Pd₅AlTe₂ in I4/mmm
functional: r2SCAN meta-GGA
rigidity modulus: 23 GPa
Young's modulus: 56 GPa

pyrochlore Y₂V₂O₇
functional: r2SCAN+U
magnetic moment per atom: 0.18 Bohr magnetons per atom

1T-germanium disulfide in P3̄m1
functional: HSE06 hybrid DFT
computed smallest direct gap: 2.04 eV

WO2Cl2 in Cc
functional: r2SCAN+D4
bulk modulus B0: 30 GPa

CaHf₇O₁₅(100) surface in P1
functional: r2SCAN meta-GGA
specific surface energy: 1.13 J m⁻²

Rb₅AgP₂ in Immm
functional: r2SCAN meta-GGA
D_calc: 3.18 g/cm3
energy above the convex hull of competing phases: 200 meV atom⁻¹
cohesive energy: 1.83 eV/atom

BiMg₂VO₆ in Cmcm
functional: DD-r2SCANH with spin-orbit coupling
computed band gap: 5.48 eV

yttrium metaphosphate in C222₁
functional: r2SCAN meta-GGA
bulk modulus B0: 82 GPa

Na3Y4AgSe4S4 in Cm
functional: HSE06 hybrid DFT
computed band gap: 2.60 eV

TiRe₂Si₂ in I4/mmm
functional: r2SCAN meta-GGA
formation energy per atom: -0.65 eV/atom

CsBaCaH₃S(112) surface in I4mm
functional: r2SCAN meta-GGA
specific surface energy: 0.42 J m⁻²

Cr3TiS6 in P-31c
functional: r2SCAN meta-GGA
rigidity modulus: 53 GPa
Young's modulus: 128 GPa

Ti₁₉AsS₃₆ in P3̄m1
functional: r2SCAN meta-GGA
bulk modulus B0: 47 GPa

Cu₂MgSiTe₃S in Cm
functional: r2SCAN+rVV10
computed smallest direct gap: 1.20 eV

Co₄Be₅Ge in R3̄m
functional: r2SCAN meta-GGA
formation energy per atom: -0.17 eV/atom

KTaMoO₆ in P2
functional: HSE06 hybrid DFT
computed smallest direct gap: 3.50 eV
computed band gap with SOC: 3.28 eV
D_calc: 5.65 g/cm3
energy above the convex hull of competing phases: 33 meV atom⁻¹

Ca2HgGa in Pmc21
functional: revTPSS
D_calc: 5.47 g/cm3
density of states at the Fermi level: 0.58 per eV per atom

Cs₂CaCl₄(001) surface in Pbam
functional: r2SCAN meta-GGA
ionization energy: 6.81 eV

antiperovskite Ti₃AlN
functional: r2SCAN meta-GGA
V/N: 13.9 Å³ per atom

Ba₂Ge₃SiO₁₀ in C2/m
functional: HSE06 hybrid DFT
magnetic moment per atom: 0.00 Bohr magnetons per atom

Ta₂V₄O₉ in P3̄c1
functional: HSE06 hybrid DFT
computed smallest direct gap: 2.54 eV
D_calc: 7.07 g/cm3
energy above the convex hull of competing phases: -16 meV atom⁻¹

PaHfC₂ in R3̄m
functional: r2SCAN meta-GGA
D_calc: 12.40 g/cm3
energy above the convex hull of competing phases: 46 meV atom⁻¹
cohesive energy: 7.77 eV/atom
density of states at the Fermi level: 0.43 per eV per atom

magnesium sulfide(100) surface in Pnma
functional: r2SCAN meta-GGA
specific surface energy: 0.58 J m⁻²

Li2Ca2Mg2Sn2Te7 in R-3m
functional: r2SCAN meta-GGA
D_calc: 4.86 g/cm3
energy above the convex hull of competing phases: 51 meV atom⁻¹
cohesive energy: 3.27 eV/atom